First-principles data

1. aqueous Ga(NH2)2(NH3)-NHGa(NH2)2(NH3), before any attack on the bond shown by the dash: ωB97M-V/SMD//B3LYP-D4 Wiberg bond index of the Ga–N bond to the leaving group 0.47, partial charge on the central Ga from IAO population analysis 1.19 e, leaving N atom charge (IAO) -0.95 e, HOMO energy -8.627 eV, E_LUMO (possibly a diffuse state) 0.492 eV
2. reaction intermediate for cleavage of the Ga–N bond in Ga(OH)F(H₂O)-NHGa(OH)₂(H₂O) (GaN cluster model) by HF in aqueous solution, 3 further explicit waters, etchant at 1 mol/L, a path on which the metal first binds the new group; at this point: with the bond whole and a new group other than water on the metal: ωB97M-V/SMD//B3LYP-D4 Wiberg bond index of the Ga–N bond to the leaving group 0.47, partial charge on the central Ga from IAO population analysis 1.34 e, leaving N atom charge (IAO) -0.95 e